DFT results

compound  system  functional  distance between the W-W neighbours that the load stretches most (at the highest stress) [Å]  radius of the largest void, to the nearest nucleus (at the highest stress) [Å]  largest lateral slip between neighbouring atoms (at the highest stress) [Å]
Σ9 (114)[1-10] symmetric tilt grain boundary in bcc W  pulled along its normal at 0 K with the lateral lattice held, 34-site bicrystal 4.5 Å across at its narrowest with boundaries 13 Å apart, 450 eV cutoff, strain counted from the clean bicrystal's length  r2SCAN  4.12  2.5  0.4